First-principles data

crystal	symmetry	case	experimental value	method	remark	result
orthorhombic ZnMnS₂	Pmc2₁	-	-	r²SCAN	-	heat of formation -1.04 eV/atom
tetragonal CsIrF₆	I4̄m2	-	-	r²SCAN	the magnetic order is undecided	largest local moment 0.89 μ_B; volume magnetization μ0M 0.00 T; min(E_non-FM) − EFM -1 meV per magnetic atom
trigonal RbYbLuF₆	P3m1	-	-	HSE	-	calculated minimum vertical gap between the valence and conduction bands 1.87 eV
orthorhombic RhSiP	Pmn2₁	-	-	r²SCAN	-	heat of formation -0.57 eV/atom
monoclinic disilver tungstate	Cm	-	-	HSE	-	cell volume per atom 14.5 A^3/atom
rhombohedral RbNaIn₂Te₄	R3̄m	-	-	r2SCAN+rVV10	-	heat of formation -0.73 eV/atom
monoclinic Tl₂RuBr₆	C2/m	-	-	r²SCAN	-	D_calc 5.97 g/cm^3; formation energy with respect to competing phases -42 meV atom⁻¹; atomisation energy per atom 2.75 eV/atom
NaZnSb	P63mc	-	-	GGA-PBE	-	calculated minimum vertical gap between the valence and conduction bands 0.58 eV
trigonal HgCd₂F₆	P3̄m1	-	-	HSE	-	net magnetic moment μ 0.00 μB per atom
monoclinic CoCrO(AsO₄)	C2/c	-	-	a study of an altermagnet's splitting in HSE06 (with r2SCAN's k-mesh correction)	from a coarse k-mesh	mean AM spin splitting at the HSE06 level 0.087 eV
Li5Fe2O8	P2	-	-	r2SCAN+U	-	calculated minimum vertical gap between the valence and conduction bands 0.62 eV
orthorhombic Cs₄PbMnS₄	I222	-	-	GGA-PBE	-	D_calc 4.10 g/cm^3; atomisation energy per atom 3.11 eV/atom
hexagonal CsNdTe₂	P6₃/mmc	-	-	GGA-PBE	4f moments left out	net magnetic moment μ 0.00 μB per atom
MgB2O4	P21/c	-	-	PBE0	-	net magnetic moment μ 0.00 μB per atom
orthorhombic CsPuCl₆	Pmmn	-	-	r²SCAN	the magnetic order is undecided	net magnetic moment μ 0.00 μB per atom
Sr2MnCrO6	Cmc21	-	-	r2SCAN+U	-	D_calc 5.33 g/cm^3; formation energy with respect to competing phases 29 meV atom⁻¹
tetragonal Li₂BaGeSe₄	I4̄2m	-	-	HSEsol	-	cell volume per atom 24.9 A^3/atom
trigonal cobalt silicofluoride	P312	-	-	PBEsol+U+V (U and V by linear response)	-	largest magnetic moment on any atom calculated with PBEsol+U+V 2.66 μ_B
tetragonal MnSbO₄	I4₁/a	-	-	HSE06+D3	-	calculated band gap 2.45 eV
monoclinic Zr₂TiI₆	P2₁/m	-	-	r2SCAN+rVV10	-	cell volume per atom 32.2 A^3/atom
cubic MnAsTe	P2₁3	-	-	r²SCAN	-	cell volume per atom 23.1 A^3/atom
orthorhombic Na₃PSe₂S₂	P2₁2₁2	gap: G0W0, wavelength: 365, thickness: 500	-	G0W0@r2SCAN	-	calculated G0W0 band gap used for the scissor correction of the spectrum 3.58 eV
orthorhombic CeRuB₄	Cmmm	-	-	r²SCAN	-	calculated band gap 0.00 eV
rhombohedral silver vanadium trioxide	R32	-	AgVO3 (orthorhombic): density 5200 kg/m³	GGA-PBE	-	D_calc 1.14 g/cm^3; formation energy with respect to competing phases 48 meV atom⁻¹; atomisation energy per atom 5.10 eV/atom